Simulation summary

r²SCAN+rVV10 predicts that the reaction Hf* + 4 F* + Hacac(g) → Hf vacancy + HfF3(acac)(g) + HF(g) at a top Hf atom (originally bonded to already come out onto the surface, 6.3 Å from its site, and has 6 F) on fluorinated ($\bar{1}$11)-oriented slab of monoclinic HfO$_{2}$ with 18.3 × 10¹⁴ fluorine atoms per cm² (surface: rebuilt, cell area: 1.31 nm²) (remark: this method missed its lab check on which materials etch; the surface has many rebuilt forms, and lower ones may exist; the surface is metastable, as it has a lower form) has an overall ΔE per removed atom of 2.55 eV.
r²SCAN+rVV10 predicts that the etch step (*O)HfF3 + HCl(g) → *OH + HfClF3(g) (HCl breaking the last Hf-O back bond; once the site has reacted with 2 HF; Hf in place of the reacting Si atom; the site also has a dative bond to *OH) on (101)-oriented α-cristobalite SiO$_{2}$ with 4.9 single surface silanol groups per square nanometer (1.63 nm² supercell) (remark: the reference surface relaxed to a lower form; the saddle covers only a later part of the step) has a change in the slab's outward dipole per simulation cell on going from the unreacted surface to the saddle point of 0.12 e Å.
HSE06 on r²SCAN geometries gives an O atom (bonded to 2 In and 1 Ga at 1.84 to 2.28 Å) in amorphous multicomponent oxide with In, Ga and Zn cations in a mole ratio of 3:2:1 (quenched structure 1, no defects) (remark: such values missed their lab check; a learned potential made the glass) a ¹⁷O quadrupolar coupling constant C_Q of 5.39 MHz.
r²SCAN on r²SCAN+rVV10 geometries predicts that a surface Mo atom (bonded to O and 10 Mo, and to N of the adsorbate; 1.1 Å below the adsorbate-free surface's top heavy atom) beside intact adsorbed imidazole on Mo(110)-(2×1)-O (θ = 1/2, 3-fold hollow sites) (adsorbed at a surface density of 0.89 × 10¹⁴ per cm²) (remark: at best metastable, as a reacted form is lower) has a ground-state q$_{Bader}$(Mo) of 0.47 e and a Mo Bader charge (core-hole state, incl. hole charge) of 0.03 e.
transition-state theory on rev-vdW-DF2//r²SCAN+rVV10 gives the reaction MoCl5 → MoCl4* + Cl* at a full inhibitor layer of butanethiol (bound by BuSH → C4H9S* + ½ H2; 5.6 per nm²) on pristine TiN(100) (at a gas pressure of 10 Pa, in a 1.78 nm² simulation cell) (remark: not checked against measurements; from a constrained structure, not a true saddle; its electronic state is in doubt; other bonds change too; the adsorbed precursor is ionized, so this holds only at about one per cell; the inhibitors move aside, over an unknown barrier; the product can fall back, so it assumes a further step that takes 1 s; the reference layer relaxed to a lower form; the top may be a constrained point on the way into the layer; with estimated vibrations) a log₁₀ of the net reaction rate per surface site (s⁻¹) at 250 °C, side reactions ignored of -22.8, a log₁₀ of the net reaction rate per surface site (s⁻¹) at 400 °C, side reactions ignored of -18.0 and a log₁₀ of the net reaction rate per surface site (s⁻¹) at 550 °C, side reactions ignored of -16.8.
PBEsol predicts that layered hexagonal (held flat) ZnO with Cd on 4.17% of the cation sites (stress-free, one quasi-random Zn46Cd2O48 cell) (remark: not checked against measurements) has a unit-cell dimension a of 3.426 angstrom and a lattice constant c of 4.505 angstrom.
r²SCAN+rVV10 predicts that a surface N atom (bonded to 2 H, and to C of the adsorbate; donating an H bond to N; 0.9 Å above the adsorbate-free surface's top heavy atom) beside reacted CO (turned into CH2NO (with NH2 from the slab, on Si)) on Si(100)-(2×1) with every dimer capped by one NH$_{2}$ and one H, the NH$_{2}$ groups aligned on one side of the row (adsorbed at a surface density of 0.85 × 10¹⁴ per cm²) (remark: other products may be lower) has a distance from N to its nearest bonded H neighbour of 1.01 angstrom, a longest N–H bond length of 1.02 angstrom, a N–C bond length to the adsorbate of 1.34 angstrom and a H···N hydrogen-bond length (as donor) of 2.01 angstrom.
PBEsol gives the band of the C-C stretch of CH bonded to two C and Hf (mixed with the bend of CH bonded to two C and Hf; the highest in wavenumber of 4 such; one mode per cell) at the reacting site after the step O-H* + Hf(MeCp)2Me(OMe) → O-Hf(MeCp)2(OMe)* + CH4 on hydroxylated α-Al$_{2}$O$_{3}$(0001) surface with 15.3 bridging OH groups per nm² (1.4 nm² supercell) (remark: such values missed their lab check in r2SCAN+rVV10; the product may have lower forms) a wave number (harmonic) of 1497 cm⁻¹.
optB88-vdW//rev-vdW-DF2 predicts that the reaction CH3C(CH2)C(CH3)CH3* → dmbd* + H* on Ru(10-11) (dmbd: 2,3-dimethylbutadiene) (remark: not checked against measurements) has a reaction energy at infinite separation of the adsorbed species of -0.61 eV.
RPBE//rev-vdW-DF2 gives Ni(CH2CHCH)Cp adsorbed on Ni(111) (remark: the same calculation in rev-vdW-DF2 missed its lab check) a ΔE$_{f}$ (vs. Ni(s), CH$_{4}$(g), H$_{2}$(g)) of 10.36 eV.
B3LYP-D4/C-PCM with no outer waters predicts that [Sn(OH)$_{2}$(H$_{2}$O)] (solvent: water) (distorted trigonal pyramidal, singlet) has a largest harmonic vibrational wave number ν̃ of 3807 cm⁻¹.
r²SCAN-D4//ωB97X-D3(BJ) gives the gas-phase ion-pair formation e⁻ + VCp2 → VCp⁺ + Cp⁻ + e⁻ (remark: not checked against measurements) a thermodynamic threshold (T = 0 K) of 8.97 eV.
PBE0-D3(BJ) predicts that the gas-phase reaction Ti(NH2)3(NMe2) → Ti(NH2)2(NMe2) + NH2 (remark: not checked against measurements) has a bond-breaking enthalpy at 298 K of 349.1 kJ/mol and an entropy of reaction at 298 K and 1 bar of 160 J/(mol K).
DD-r²SCAN gives a Si-on-Ga substitution paired with an O monovacancy in monoclinic Ga1 In1 O4 Zn1 (space group P2/m) (ordered cation arrangement, at the O site with 1 Ga and 3 In nearest neighbours, mean distance 2.15 Å, net magnetization 1 μB in charge state +2 and 0 μB in charge state +1, metastable structure in charge state +1) (remark: one charge is never the lowest (negative U); the pair isn't bound at some charges; such values missed their lab check) a PL band width W(0 K) for hole capture by the +1 state of 0.46 eV.
HSE06 ΔSCF on r²SCAN geometries gives an O atom (neighbours Zn at 1.87 Å (which has 4 O), Zn at 1.94 Å (5 O), Zn at 2.03 Å (6 O), Ga at 2.04 Å (5 O)) in amorphous multicomponent oxide with In, Ga and Zn cations in a mole ratio of 1:1:4 (quenched structure 3, no defects) (remark: not checked against measurements; a learned potential made the glass) an O 1s core-level binding energy shift relative to the O average in the defect-free film of -0.42 eV.
ωB97M(2) with measured sublimation enthalpies and rev-vdW-DF2's formation energy of the solid gives the reaction Co(Me-amd)2(g) + 2 SiH3N(CH3)2(g) → CoSi2(s) + 2 CH3NC(CH3)NCH2(g) + 2 CH3NCH2(g) + 5 H2(g) (Me-amd: N,N'-dimethylacetamidinate) (remark: the same calculation in ωB97M-V missed its lab check) a heat of reaction at 298 K (ΔH) of 2.77 eV.
optB88-vdW//r²SCAN+rVV10 gives bis(ethylcyclopentadienyl)ruthenium adsorbed on a full inhibitor layer of trimethoxy(propyl)silane (bound by Si(nPr)(OMe)3 → SiC5H13O2* + CH2O* + ½ H2; 2.0 per nm²), less one molecule per cell, on clean (110) surface of tungsten (1.48 nm² surface unit cell) (remark: not checked against measurements; the reference layer relaxed to a lower form) an energy change on adsorption of the intact molecule (negative if bound) of -1.68 eV.
r²SCAN ΔSCF on r²SCAN+rVV10 geometries gives a Hf atom (in Cl3Hf; bonded to 3 Cl, and to 3 O of the surface) of the adsorbed product of the step O-H* + HfCl4 → O-HfCl3* + HCl on hydroxylated m-ZrO$_{2}$($\bar{1}$11) slab with 4.5 bridge-bonded OH per nm² of surface (adsorbed at a surface density of 0.75 × 10¹⁴ per cm²) (remark: its lab check passed, but had no case like this; its calibration, in a metal, may not carry over; the product may have lower forms; less sure for a transition metal in a compound) a Hf 4f7/2 BE (vs. E$_{vac}$ of the adsorbate-free surface, one-point calibration to experiment) of 21.37 eV.
HSE06 on r²SCAN geometries predicts that an O atom (bonded to 1 In and 3 Zn; 3.34 Å from the defect) at interstitial H (charge -1; as H on metal; nearest metals In at 1.9 Å, Zn at 1.9 Å, Zn at 3.0 Å, In at 3.1 Å and In at 3.3 Å) in amorphous In-Ga-Zn oxide (In:Ga:Zn = 5:1:6) (remark: such values missed their lab check; a learned potential made the glass; usually not the lowest form at this charge) has a ¹⁷O quadrupolar coupling constant C_Q of 3.24 MHz.
r²SCAN+rVV10 predicts that single Ca atom on suspended single-layer GaSe with one V_Se in the top face (transition-state structure for through-plane migration across the sheet) has an out-of-plane position relative to the sheet centre plane of -0.17 angstrom, an atoms-in-molecules (AIM) charge on Ca of 1.38 e, a m$_{Hirshfeld}$(Ca) of 0.00 Bohr magnetons, a total spin magnetic moment of 0 Bohr magnetons, a nearest-neighbor Ca–Ga distance of 2.82 angstrom and a nearest-neighbor Ca–Se distance of 2.86 angstrom.
ωB97X-D3(BJ) gives gaseous Al(allyl)2 (name: bis(allyl)aluminium) a zero-point energy correction of 3.813 eV.
PBEsol predicts that B3-type AlN with cation-site occupancies of 8.33% Zn and 8.33% Ti (fully relaxed, single Al$_{40}$Zn$_{4}$Ti$_{4}$N$_{48}$ SQS) (remark: not checked against measurements) has a unit-cell dimension a of 4.408 angstrom.
HSE06 (relaxed in HSE06) gives the O-site F dopant in amorphous InGaZnO (In/Ga/Zn = 1/1/2) (at an O position whose bonds measured 1.79 and 1.85 Å to Ga and 1.94 Å to Zn before the defect was introduced) (remark: a learned potential made the glass; not checked against measurements; one site in one model) a reaction energy ΔE for V_O (charge 0) + ½F$_{2}$ → filled site (charge +1) with E$_{F}$ at the conduction band minimum (negative if favourable) of -3.63 eV.
ωB97M-V//ωB97X-D3(BJ) predicts that the ionizing collision of an electron with a free PdCl$_{2}$ molecule producing PdCl + Cl⁺ + 2e (remark: not checked against measurements) has a thermodynamic threshold (T = 0 K) of 15.06 eV.